Calculated properties

With HSE06@PBE, we obtain for the (10-10) surface of CsInI2 in P-3m1 (4.5 Å film) a computed smallest direct gap of 3.008 eV.